r2SCAN ΔSCF on r2SCAN+rVV10 geometries gives an N atom (in C9H17N2Zr; bonded to 2 C and Zr; N-C 1.44 to 1.45 Å, N-Zr 2.05 Å) of reacted ZrCp(NMe2)3 (split into C9H17N2Zr (on O) and C2H6N (on Si)) on dried amorphous SiO₂ substrate with exposed, strained silicon sites and 1.4 × 10¹⁴ free OH groups per cm² (coverage 0.69 per nm²) (remark: not checked against measurements; one small patch, and a learned potential made the glass; the surface is metastable, as it has a lower form; other products may be lower) a N 1s core-level shift (CLS) referenced to N with 2 C and one Zr as bonded neighbors in an isolated ZrCp(NMe2)3 molecule of 0.31 eV, an initial-state part of the N 1s shift (relative to N bonded to 2 C and Zr in gaseous ZrCp(NMe2)3) of 0.86 eV and a final-state (screening) part of the N 1s shift (relative to N bonded to 2 C and Zr in gaseous ZrCp(NMe2)3) of -0.55 eV.
HISS gives vacant O site in low-density amorphous InGaZnO₄ (mass density 4.75 g/cm³) (168-atom sample no. 1, Fermi level at the conduction band minimum, against ½O2) (remark: a learned potential made the glass; not checked against measurements) an E_f + E_m (lowest formation energy, long-range migration barrier), q = +2 of 5.53 eV.
RPBE on rescaled r2SCAN geometries predicts that a free-standing 0.64 nm thick (0001) film of Ru (P63/mmc) (3 atomic layers) (remark: not checked against measurements) has a formation energy per atom relative to the parent bulk crystal at 0 K of 0.624 eV per atom and an effective surface energy γ_eff at 0 K (excess energy per nominal area) of 2.31 J m⁻².